{"compound": "Co7Pt", "space_group": "Fm-3m", "method": "PET-OMat-S (machine-learned potential)", "mixing enthalpy (reference states: Co and Pt, both in space group Fm-3m) [meV/atom]": -19.36, "isotropic Poisson ratio (VRH)": 0.270, "vL (polycrystal) [km s⁻¹]": 5.244, "polycrystalline transverse sound velocity [km s⁻¹]": 2.944, "Debye temperature (elastic) [K]": 430.7}